Simulation summary

Task: estimate the PW91 result for a (100) slab of TiTaSi4 (No. 51) (5.3 Å film).
Answer: average DOS within approximately ±0.2 eV of the Fermi level 0.406 states/eV per atom

Task: estimate the DFT-LDA result for the (100) surface of orthorhombic PtSi (Pnma) (11.2 Å film).
Answer: average DOS within approximately ±0.2 eV of the Fermi level 0.282 states/eV per atom

Q: What does DFT (PBE) give for B2 TaW?
A: The average DOS within approximately ±0.2 eV of the Fermi level is 0.728 states/eV per atom and the mean carrier speed at the Fermi energy is 6.786 10⁵ m/s.

Q: What does DFT (PBEsol) give for a (110) slab of RuRh2CoAl4 (No. 99) (10.4 Å film)?
A: The average DOS within approximately ±0.2 eV of the Fermi level is 0.551 states/eV per atom.

Q: What does DFT (PBE) give for InPbTe2 (No. 166)?
A: The average DOS within approximately ±0.2 eV of the Fermi level is 0.515 states/eV per atom and the mean carrier speed at the Fermi energy is 6.046 10⁵ m/s.

Task: estimate the DFT-LDA result for a sheet of NiTe (R-3m) (1 layer).
Answer: average DOS within approximately ±0.2 eV of the Fermi level 0.801 states/eV per atom

Q: What does DFT (PBE) give for Zn3Ge (No. 139)?
A: The average DOS within approximately ±0.2 eV of the Fermi level is 0.337 states/eV per atom and the mean carrier speed at the Fermi energy is 12.55 10⁵ m/s.

Q: What does RPBE give for a (100)-oriented film of IrCo2Ni (about 10 Å thick ({100} on the underlying tetragonal axes), with Pt for the outermost Co)?
A: The average DOS within approximately ±0.2 eV of the Fermi level is 1.316 states/eV per atom, the degree of spin polarisation around E_F is -36.14 % and the max. atomic spin moment m_s is 1.857 μB.

Q: What does DFT (PBEsol) give for a (10-10) slab of CaMg2 (No. 194) (16.2 Å film)?
A: The average DOS within approximately ±0.2 eV of the Fermi level is 0.757 states/eV per atom.

Q: What does RPBE give for a (110) slab of RuNiSi2 (No. 123) (6.2 Å film)?
A: The average DOS within approximately ±0.2 eV of the Fermi level is 0.524 states/eV per atom.

Task: estimate the DFT (PBE) result for the (100) surface of SrRuO3 (Pnma) (11.0 Å film).
Answer: average DOS within approximately ±0.2 eV of the Fermi level 0.957 states/eV per atom

Q: What does DFT (PBE) give for AgCuIn4 (No. 97)?
A: The average DOS within approximately ±0.2 eV of the Fermi level is 0.377 states/eV per atom.

Task: estimate the r2SCAN+rVV10 result for PdZrWS6 (Cm).
Answer: average DOS within approximately ±0.2 eV of the Fermi level 0.180 states/eV per atom

Task: estimate the DFT (PBE) result for a (311)-oriented film of Au (about 9 Å thick).
Answer: average DOS within approximately ±0.2 eV of the Fermi level 0.320 states/eV per atom

Q: What does DFT (PBEsol) give for Nb3Mo4 (No. 12)?
A: The average DOS within approximately ±0.2 eV of the Fermi level is 0.539 states/eV per atom.

Q: What does DFT (PBEsol) give for the (110) surface of Ta2WRu (P4/mmm) (9.0 Å film)?
A: The average DOS within approximately ±0.2 eV of the Fermi level is 0.858 states/eV per atom.

Task: estimate the DFT-LDA result for a sheet of TiSnSe4 (P2/m) (2 layers).
Answer: average DOS within approximately ±0.2 eV of the Fermi level 0.229 states/eV per atom

Task: estimate the LDA (VWN) result for a two-dimensional (2D) nanosheet of La2TeI2 (No. 166) (1 layer).
Answer: average DOS within approximately ±0.2 eV of the Fermi level 0.515 states/eV per atom

Q: What does DFT (PBEsol) give for the (11-20) surface of TiMoN2 (P-6m2) (3.5 Å film)?
A: The average DOS within approximately ±0.2 eV of the Fermi level is 0.567 states/eV per atom.

Task: estimate the DFT (PBE) result for PdAg3 (Pnnm).
Answer: average DOS within approximately ±0.2 eV of the Fermi level 0.353 states/eV per atom

Q: What does PW91 give for a (110) slab of B2 CoAl (8.0 Å film)?
A: The average DOS within approximately ±0.2 eV of the Fermi level is 0.701 states/eV per atom.

Task: estimate the BLYP result for LaIrSi3 (No. 107).
Answer: average DOS within approximately ±0.2 eV of the Fermi level 0.325 states/eV per atom

Q: What does optB88-vdW give for a two-dimensional (2D) nanosheet of ZrTe2 (No. 164) (4 layers)?
A: The average DOS within approximately ±0.2 eV of the Fermi level is 0.328 states/eV per atom.

Q: What does DFT (PBE) give for a (001) slab of TiSiGe (No. 13) (6.0 Å film)?
A: The average DOS within approximately ±0.2 eV of the Fermi level is 0.688 states/eV per atom.